[r2SCAN+rVV10//rev-vdW-DF2] fragmentation of adsorbed SiI₂OH into SiI₂ and OH adspecies on Si-terminated t-MoSi₂(112) (remark: the same calculation in rev-vdW-DF2 missed its lab check; the saddle is mainly another motion than the bond's breaking): activation barrier from the adsorbed reactant = 0.18 eV
[r2SCAN+rVV10//rev-vdW-DF2] CH₃C(CH₂)OH* → CH₃C(CH)OH* + H* on Ru(0001) (remark: the same calculation in rev-vdW-DF2 missed its lab check): activation barrier from the adsorbed reactant = 0.22 eV, energy of the transition state relative to the gas-phase reactant = -1.65 eV